Simulation summary

Formula & Space group & Theory & Result \\
\hline
Ta-Au-Ni compound TaAuNi2 & I4/mmm & rMS-RPBEl & density of electronic states g(E) within roughly 0.2 eV on either side of the Fermi level 0.985 states/eV per atom; mean carrier speed at the Fermi energy 1.876 10⁵ m/s \\
nickel silicide (NiSi2) & I4/mcm & HISS & density of electronic states g(E) within roughly 0.2 eV on either side of the Fermi level 0.175 states/eV per atom \\